## TiMnAu6 (P4/mmm, tetragonal)
r2SCAN results
remark: doubtful
length of lattice vector c: 8.343 Å

## Ba2LuWO6 (P4/mmm, tetragonal), [100] axis strained uniaxially by +2%
r2SCAN results
length of lattice vector c: 8.247 Å
density ρ: 8.166 g/cc
average nearest-neighbor distance ⟨dNN⟩: 2.196 Å
shortest Ba–neighbor distance in the first coordination shell: 2.888 Å
maximum first-shell bond length around barium: 3.028 Å
average lateral strain: -0.433 %

## NpNi2Ge2 (P4/mmm), +0.5% uniaxial strain along [001]
PBEsol results
remark: doubtful
length of lattice vector c: 9.857 Å
density ρ: 10.73 g/cc
shortest Ni–neighbor distance in the first coordination shell: 2.330 Å

## L11 PtCu (R-3m), -1% uniaxial strain along [11-20]
r2SCAN results
length of lattice vector c: 12.84 Å
density ρ: 15.79 g/cc
average nearest-neighbor distance ⟨dNN⟩: 2.650 Å
shortest Cu–neighbor distance in the first coordination shell: 2.650 Å
maximum first-shell bond length around copper: 2.718 Å
average lateral strain: 0.311 %
experimental value: unstrained PtCu (L1_1 (rhombohedral, ordered), R-3m): a = 2.7, c = 12.9 Å; unstrained PtCu (hongshiite, R-3m): density 15.75 g/cm³

## La8P3NS3 (R-3m, rhombohedral), biaxially strained by -2% in the (10-10) plane
PBEsol results
length of lattice vector c: 19.66 Å
density ρ: 5.629 g/cc
average nearest-neighbor distance ⟨dNN⟩: 2.773 Å
shortest S–neighbor distance in the first coordination shell: 2.887 Å
maximum first-shell bond length around sulfur: 2.947 Å
out-of-plane strain ε⊥ for the (10-10) orientation: 1.976 %

## BaPdRuGe2 (I-4m2, tetragonal)
PBEsol results
remark: doubtful
length of lattice vector c: 11.88 Å

## Y2Hg2In (P4/mbm), -1.5% biaxial strain in the (100) plane
r2SCAN results
length of lattice vector c: 3.997 Å
density ρ: 9.171 g/cc
average nearest-neighbor distance ⟨dNN⟩: 2.973 Å
shortest In–neighbor distance in the first coordination shell: 3.060 Å
maximum first-shell bond length around indium: 3.165 Å
out-of-plane strain ε⊥ for the (100) orientation: 1.815 %

## W5Al2C3 (R-3m), -3% biaxial strain in the (11-20) plane
r2SCAN results
length of lattice vector c: 46.96 Å
density ρ: 13.52 g/cc
average nearest-neighbor distance ⟨dNN⟩: 2.207 Å
shortest C–neighbor distance in the first coordination shell: 2.064 Å
maximum first-shell bond length around carbon: 2.187 Å
out-of-plane strain ε⊥ for the (11-20) orientation: 3.122 %

## LaFe2Ga (P63/mmc, hexagonal)
PBEsol results
remark: doubtful
length of lattice vector c: 9.737 Å

## WV2O6 (P42/mnm), +0.75% uniaxial strain along [100]
r2SCAN results
length of lattice vector c: 8.854 Å
density ρ: 6.685 g/cc
average nearest-neighbor distance ⟨dNN⟩: 1.937 Å
shortest O–neighbor distance in the first coordination shell: 1.928 Å
maximum first-shell bond length around oxygen: 2.014 Å
average lateral strain: -0.286 %
experimental value: unstrained WV2O6 (P42/mnm): density 6560 kg/m³; unstrained WV2O6 (trirutile, P42/mnm): a = 4.629, c = 8.912 Å (X-ray powder diffraction)

## N (R-3c, rhombohedral), external pressure of 0.5 GPa
HSE06+D3 results
remark: doubtful: two programs disagree under rev-vdW-DF2
length of lattice vector c: 12.60 Å
volume strain εV: -9.038 %

## Ta5Pd2 (I4/mmm, tetragonal), [100] axis strained uniaxially by +3.6%
r2SCAN results
length of lattice vector c: 21.99 Å
density ρ: 15.36 g/cc
average nearest-neighbor distance ⟨dNN⟩: 2.784 Å
shortest Ta–neighbor distance in the first coordination shell: 2.727 Å
maximum first-shell bond length around tantalum: 3.404 Å
average lateral strain: -1.388 %